DFT results

transition-state theory on RPBE with r2SCAN+rVV10's prefactor run on isolated Mo adatom at the B-type step (triangular microfacet) on Os(0001) (remark: the same calculation in r2SCAN+rVV10 missed its lab check on barriers) finished: hopping rate per path along the step edge, at its foot, at 25 °C = 0.46 s⁻¹, hopping rate per path along the step edge, at its foot, at 100 °C = 160 s⁻¹, hopping rate per path along the step edge, at its foot, at 250 °C = 130000 s⁻¹, hopping rate per path along the step edge, at its foot, at 400 °C = 5.3e+06 s⁻¹
transition-state theory on RPBE with r2SCAN+rVV10's prefactor run on a single Ag adatom at a B step (with a triangular microfacet) of Mg(0001) (remark: the same calculation in r2SCAN+rVV10 missed its lab check on barriers; the adatom is metastable, as it's lower once it enters or rearranges the surface) finished: hopping rate per path along the step edge, at its foot, at 25 °C = 2.1e+08 s⁻¹, hopping rate per path along the step edge, at its foot, at 100 °C = 1.2e+09 s⁻¹, hopping rate per path along the step edge, at its foot, at 250 °C = 9.4e+09 s⁻¹, hopping rate per path along the step edge, at its foot, at 400 °C = 2.9e+10 s⁻¹